Simulation summary

rhombohedral MgHf$_{2}$C [R$\bar{3}$m, no. 166] / r²SCAN / Hf 5d orbital occupancy per atom 3.1 / barycentre of the filled part of the Hf 5d band referenced to the Fermi energy -2.47 eV / C 2p orbital occupancy per atom 3.3 / barycentre of the filled part of the C 2p band referenced to the Fermi energy -3.71 eV
monoclinic La$_{4}$Ru$_{3}$ [C2/m, no. 12] / r²SCAN / La 5d orbital occupancy per atom 2.2 / barycentre of the filled part of the La 5d band referenced to the Fermi energy -1.92 eV / La 4f orbital occupancy per atom 0.2 / barycentre of the filled part of the La 4f band referenced to the Fermi energy -1.44 eV / Ru 4d orbital occupancy per atom 7.4 / barycentre of the filled part of the Ru 4d band referenced to the Fermi energy -1.82 eV